[HSE06 hybrid DFT] elemental silicon, vacancy–Pt complex (V_{Si}–Pt_{Si}), in its lowest form at each charge: algebraically smallest eigenvalue of P_ij, the elastic dipole tensor, in the -2 charge state with E_F at the valence-band edge (positive if the crystal expands) = -39.7 eV, elastic dipole tensor, middle principal component, q = -2, E_F at VBM, positive if the defect expands the lattice = -18.1 eV, largest principal value of the elastic dipole tensor in charge state -2 with the Fermi level at the VBM (positive for lattice expansion) = -18.1 eV
[transition-state theory on HSE06-D3(BJ)//r²SCAN+rVV10] Cu2O(100) with 5.6×10¹⁴ cm⁻² bridging OH (copper native oxide model), reaction [C2H3O2]* + Hf(NMe2)4 → NMe2* + [C2H3O2]Hf(NMe2)3* (Hf(NMe2)4 = tetrakis(dimethylamido)hafnium) at a full inhibitor layer of acetic acid (bound by AcOH + OH* → C2H3O2* + H2O; 5.6 per nm²), 1.43 nm² cell, gas at 10 Pa (remark: not checked against measurements; an unconfirmed saddle; with estimated vibrations): activation energy of the reaction from the adsorbed state, from the local Arrhenius slope at 250 °C = 1.48 eV, base-10 logarithm of the unimolecular rate constant from the adsorbed state in s⁻¹ at 250 °C = -1.1, log10 of forward reaction events per site per second at 250 °C, disregarding the reverse reaction = -18.1
[optB88-vdW//r²SCAN+rVV10] amorphous InGaZnO4 surface with an OH density of 6.9 nm⁻², reaction O-H* + Ru(tmm)(CO)3 → O-Ru(CO)3(tmm·H)* (Ru(tmm)(CO)3 = tricarbonyl(trimethylenemethane)ruthenium) at a full inhibitor layer of (dimethylamino)trimethylsilane (bound by SiMe3(NMe2) + H* → SiC3H9* + C2H7N; 3.4 per nm²), less one molecule per cell,, 1.16 nm² cell (remark: not checked against measurements; from a constrained structure, not a true saddle; one patch of a glass that a learned potential made; the slab has a lower form; the true top may be higher): energy of the transition state with respect to the separated reactants = 1.19 eV, activation energy from the adsorbed state = 1.94 eV, change in transition-state energy due to the inhibitor (inhibited − uninhibited, most favorable site on each) = 1.04 eV
[LC-ωPBE-D3(BJ)/SMD//B3LYP-D4] cleavage of the Si–Si bond in the Si cluster model Si(OH)3-SiH2OH by aqueous OH⁻, 3 further explicit waters, etchant at 1 mol/L, associative path (remark: this method missed its lab check): ΔG(separated reactants → reactant complex) at 25 °C = -10.3 kJ mol⁻¹, Gibbs free energy change at 25 °C from the separated reactants to transition state 1 (Si-O bond-forming step) = 37.0 kJ mol⁻¹, free energy of intermediate 1 (adduct) at 25 °C with respect to the separated reactants = 12.3 kJ mol⁻¹, ΔG_TS2 (Si-Si breaking, T = 25 °C, relative to the free reactants) = 44.2 kJ mol⁻¹, ΔG(separated reactants → Int2) at 25 °C, with the bond cleaved and a new substituent on the central atom = 8.9 kJ mol⁻¹, free energy of the third activated complex (H transfer) relative to the sum of the individual reactant free energies at 25 °C = 2.6 kJ mol⁻¹
[HSE06-D3//r²SCAN+rVV10] TMA precursor adsorbed on bare InAs(110), coverage 0.64 per nm², intact (remark: the same calculation in r2SCAN+rVV10 missed its lab check; counts from the monomer, though the vapour can be largely dimers): energy of adsorption, negative when adsorption is favorable = -1.40 eV
[transition-state theory on optB88-vdW//r²SCAN+rVV10] bare (100) face of TiN, reaction [C4H9S]* + MoO2Br2 → Br* + [C4H9S]MoO2Br* at a full inhibitor layer of butanethiol (bound by BuSH → C4H9S* + ½ H2; 5.6 per nm²), less one molecule per cell,, 1.78 nm² cell, gas at 10 Pa (remark: not checked against measurements; a higher saddle may lie on the way; from a constrained structure, not a true saddle; in the adsorbed product the ligand only bridges to the surface; its electronic state is in doubt; other bonds change too; the product can fall back, so it assumes a further step that takes 1 s; the reference layer relaxed to a lower form; the top may be a constrained point on the way into the layer; with estimated vibrations): log10 of the site-normalised net rate (s⁻¹) at 250 °C, parallel reactions not considered = -3.0, log10 of the site-normalised net rate (s⁻¹) at 400 °C, parallel reactions not considered = -2.7, log10 of the site-normalised net rate (s⁻¹) at 550 °C, parallel reactions not considered = -4.1
[rev-vdW-DF2] reaction Ru(EtCp)2* → Ru(cyclo[C(CHCH3)CHCHCHCH])(EtCp)* + H* on Ru(0001) precovered with 5.0 O per nm², 1.59 nm² cell (remark: this method missed its lab check on clean surfaces' barriers; the barrier may be too high, as the path starts above the reactants' lowest state): activation energy (E_a) relative to the adsorbed reactant state = 0.67 eV, transition-state destabilization relative to the clean surface, both energies referenced to the gas (positive = less stable) = 0.28 eV
[CCSD(T)//ωB97X-D3(BJ)] gas-phase DEA reaction WO(OH)2 + e⁻ → W(OH)2⁻ + O (remark: not checked against measurements): 0 K thermochemical threshold energy = 7.10 eV
[PBEsol on r²SCAN geometries] an extra Tl atom in organosilicate glass (SiCOH) with CH2 as a quarter of its bridges, Fermi level at mid-gap (remark: not checked against measurements; the glass is a bond-switching model): preferred charge state = 1 e
[r²SCAN ΔSCF on r²SCAN+rVV10 geometries] La2O3(0001) (hexagonal phase, clean surface), surface O atom (bonded to 4 La; 0.8 Å below the adsorbate-free surface's top heavy atom; one of 3 alike) beside the adsorbed product of the step HfCl4 → HfCl3* + Cl*, coverage 0.83 per nm² (remark: its lab check passed, but had no case like this; the substrate's O line converged slowly; the product may have lower forms): O 1s initial-state shift vs. the substrate line = -0.23 eV
[HSE06 hybrid DFT] β-trisilicon tetranitride (P6_3/m), vacancy–Ti complex (V_{N}–Ti_{Si}), charge -2, spin 1/2, on the N site with 3 Si at a mean 1.74 Å, about Cs symmetry, nucleus: Si with 3 N at 1.78 to 1.81 Å, 2.57 Å from the atom with the most spin, mean of 2 alike (remark: the isotropic part lacks core polarization): ²⁹Si A-tensor principal component of least magnitude = 71.2 MHz, ²⁹Si hyperfine parameter A_2 (principal values ordered by magnitude) = 75.5 MHz, silicon-29 hyperfine interaction along the principal axis of strongest coupling = 79.5 MHz
[optB88-vdW//rev-vdW-DF2] HCOOH* → COOH* + H* on Cp-precovered Mo(110) (2.3 Cp/nm²), 1.75 nm² cell (remark: the same calculation in rev-vdW-DF2 missed its lab check on clean surfaces' barriers; the clean surface's cell may differ in width): transition-state destabilization relative to the clean surface, both energies referenced to the gas (positive = less stable) = -0.07 eV
[r²SCAN+rVV10] T-phase (P4mm) BaTiO3 (001) layer between two grounded Ir (001) contacts, 17 cation planes thick, ending in TiO2, fcc Ir strained to fit the film, abrupt single-domain model (remark: not checked against measurements; carriers spilled into the film in r2SCAN+rVV10, so barriers and fields reflect a pinned band edge, not the interface): out-of-plane polarization at the film center normalized to the bulk value = 67 %
[r²SCAN-D4//ωB97X-D3(BJ)] dissociative electron attachment to gas-phase Ni(CO)3(PF3) producing Ni(CO)2(PF3)⁻ and CO (remark: not checked against measurements): 0 K thermochemical threshold energy = -0.10 eV
[r²SCAN+rVV10] bare W(110), reaction Hf(NMe2)4 → C8H23HfN4* + H* (by C-H scission; Hf(NMe2)4 = tetrakis(dimethylamido)hafnium) at a full inhibitor layer of butanal (bound by butanal → C4H7O* + ½ H2; 4.0 per nm²), 1.48 nm² cell (remark: an unconfirmed saddle): QTAIM charge of the reacting W atom at the transition state = 0.15 e, QTAIM charge of the reacting C atom at the transition state = 0.52 e, QTAIM charge of the reacting H atom at the transition state = -0.27 e
[rev-vdW-DF2] reaction Mo(N(CH3)2)* → Mo(CH3NCH2)* + H* on Si-terminated Mo3Si(110) (remark: the barrier may be too low, as DFT didn't follow the whole path): carbon-hydrogen distance in the activated complex (bond being broken) = 1.70 Å, magnitude of the imaginary frequency at the transition state in the rigid-slab approximation = 808 cm^-1, net atomic Bader charges summed over the adsorbate in the transition state = 0.19 e, ZPE difference between transition state and initial state = -0.18 eV
[ωB97M-V//ωB97X-D3(BJ)] gas-phase dissociative ionization e⁻ + TiCl2(OEt) → TiCl2 + OEt⁺ (rearranged) + 2 e⁻ (remark: not checked against measurements; unsure, as CCSD(T) disagrees): 0 K thermochemical threshold energy = 10.69 eV
[ωB97M-V//ωB97X-D3(BJ)] the gas-phase dissociative ionization e⁻ + Si(nPr)Cl3 → Si(nPr)Cl2⁺ + Cl + 2 e⁻ (remark: not checked against measurements): 0 K thermochemical threshold energy = 11.76 eV
[ωB97M-V//ωB97X-D3(BJ)] the gas-phase dissociation GeCl3(OEt)⁻ → GeCl3 + OEt⁻ (remark: not checked against measurements): D(0 K) = 3.65 eV
[r2SCAN meta-GGA] amorphous In-Ga-Zn-O (In:Ga:Zn = 1:1:2), O atom (bonded to 1 Ga and 3 Zn; 2.78 Å from the defect) at an O vacancy holding one H (charge +1; as H on metal; the missing O was bonded to 1 In, 1 Ga and 2 Zn; nearest metals Zn at 1.6 Å, In at 2.0 Å, Ga at 2.5 Å, Zn at 3.1 Å and Zn at 3.3 Å) (remark: such values missed their lab check; a learned potential made the glass; includes a lasting rearrangement of the glass): C_Q(¹⁷O) = 2.53 MHz, quadrupolar asymmetry parameter η_Q = 0.73
[r²SCAN on r²SCAN+rVV10 geometries] bare (100) face of MgO, C atom (bonded to 3 H and C; one of 4 alike) of intact adsorbed SiH3(NiPr2), coverage 0.71 per nm²: ground-state q_Bader(C) = 0.06 e, Bader atomic charge q(C) in the core-hole final state, hole charge counted = -1.09 e, gain in QTAIM electron population of the adsorbate due to the core hole (exaggerates the charge transfer) = 0.10, max–min spread in initial-state C 1s chemical shifts among like atoms = 0.19 eV
[HSE06 hybrid DFT] wurtzite AlN doped with 8.33% B on the cation sites, with the dopants aligned in continuous columns along the c axis, stress-free, Al44B4N48 cell, single domain (remark: the same calculation in r2SCAN+rVV10 missed its lab check): piezo coefficient d33 = 5.1 pm/V, piezo coefficient d31 = -2.0 pm/V, piezo coefficient d15 = -2.0 pm/V, effective thin-film piezoelectric constant d33,f, clamped in plane, along c = 3.92 pm/V
[HSE06 (partly with r²SCAN force constants) + T-matrix and Boltzmann transport] 4H-carborundum, Sb on the C site, 4H polytype, hexagonal (h) C site, charge +1, no free-carrier scattering, 1e20 defects/cm³ (remark: the same calculation in r2SCAN missed its lab check on dopants that give free carriers; the defect's scattering is probably a little low; from a small supercell, whose images affect the defect strongly): phonon thermal conductivity normal to the c-axis at 300 K = 157 W m⁻¹ K⁻¹, lattice contribution to the thermal conductivity in the c direction at 300 K = 140 W m⁻¹ K⁻¹
[HSE06 hybrid DFT] beta-Ga2O3 (C2/m), Cu on Ga's site, charge +1, spin 3/2, on the Ga site with 6 O at a mean 2.00 Å, about Cs symmetry: total copper spin population = 1.08 electrons, total gallium spin population = -0.02 electrons, total oxygen spin population = 1.94 electrons
[one-shot HSE06 on r²SCAN+rVV10 orbitals and geometries] isolated slab of 8 cation layers cleaved from bulk rutile TiO2 (P42/mnm) along the (100) plane, bare (remark: not checked against measurements; these methods wrongly put other TiO2 phases below rutile): relative energy E_rel (bulk P42/mnm rutile = 0) = 159.4 meV per cation
[optB86b-vdW on r²SCAN geometries] TaN (P-6m2), dissolved Co, rich limits set by the pure elements or spontaneous vacancies, ignoring other compounds (remark: the same calculation in r2SCAN missed its lab check): equilibrium E_a for Ta-vacancy-assisted diffusion from the ground-state site, Ta-rich = 6.17 eV, equilibrium activation energy for diffusion by the Ta vacancy mechanism, relative to its most stable site (N-rich limit) = 3.50 eV
[ωB97M-V//ωB97X-D3(BJ)] gaseous CH3C(O)CH2 (remark: not checked against measurements): adiabatic IP (cation undergoes rearrangement) = 6.73 eV
[rev-vdW-DF2] reaction Al(CH3CH(CH2)CH3)2(CH2CHCH2)* → Al(CH3CH(CH2)CH3)(CH2CHCH2)* + CH3CH(CH2)CH3* on Al/Rh-terminated RhAl(110) (remark: this method puts whole depositions too far uphill; a bond is so stretched that an adsorbate may be little more than its pieces): ΔE of reaction with adsorbates at infinite separation = -0.04 eV
[CCSD(T)//ωB97X-D3(BJ)] gas-phase electron-impact dissociative ionization CuCl(C2H4) + e⁻ → C2H4⁺ + CuCl + 2e⁻ (remark: not checked against measurements): 0 K thermochemical threshold energy = 12.27 eV
[r²SCAN+rVV10] bare rutile-phase GeO2(110) slab, top Ge atom (originally bonded to 5 O), 1.43 nm² cell (remark: sensitive to the slab's thickness): atoms-in-molecules (AIM) Bader charge of Ge = 2.53 e, shortest germanium–surface bond length = 1.79 Å
[PBE0-D3(BJ)//ωB97X-D3(BJ)] pre-reaction complex of the gas-phase oxidative addition RhCl(PF3) + SiH2Cl2 → RhH(SiHCl2)Cl(PF3), triplet (remark: not checked against measurements): relative enthalpy at 298 K (vs. separated reactants) = -43.5 kJ mol⁻¹
[HSE06-D3(BJ)//r²SCAN+rVV10] amorphous HfO2 with 6.7 OH per nm², HfI4 adsorbed on a full inhibitor layer of bis(dimethylamino)dimethylsilane (bound by SiMe2(NMe2)2 + H* → SiC4H12N* + C2H7N; 1.7 per nm²), less one molecule per cell,, 1.19 nm² cell (remark: not checked against measurements; one patch of a glass that a learned potential made): molecular E_ads, negative for exothermic adsorption = -1.91 eV